DFT results

| Compound | Symmetry | Case | Functional | Remark | Result |
|---|---|---|---|---|---|
| TiCo2Al5 | I4/mmm | - | r2SCAN meta-GGA | - | density of electronic states g(E) within roughly 0.4 eV on either side of the Fermi level 0.431 states/eV per atom |
| CoPd | - | (0001)-cut slab, about 8 Å thick ({111} on the underlying cubic axes), with Ru for the outermost Pd | DFT-LDA | doubtful | work function Φ 5.53 eV |
| Y5SiSe5 | C2/m | (010) surface, 8.5 Å film | DFT (PBEsol) | - | density of electronic states g(E) within roughly 0.2 eV on either side of the Fermi level 0.325 states/eV per atom |
| In5GaAs4Sb2 | Pmm2 | neutral In vacancy (site 1 of 5), 24-atom cell, from the pure elements | SevenNet-l3i5 (machine-learned potential) | - | E_f 2.29 eV |
| CoRh2SeS3 | R-3m | - | r2SCAN meta-GGA | - | atomic volume 16.4 Å3/atom |
| Ba2Cd | I4/mmm | Sn-on-Cd substitution, 1 in 9 | r2SCAN+D3(BJ)-ATM | - | substitution energy -1.10 eV |
| Ti2Te3 | C2/m | (100) slab, 12.0 Å film | HSE06 hybrid DFT | - | valence band maximum below the vacuum level 4.65 eV |
| ScAu4Zn2Al | R-3m | neutral Al antisite on the Sc site, 32-atom cell, from the pure elements | r2SCAN meta-GGA | - | E_f 1.89 eV |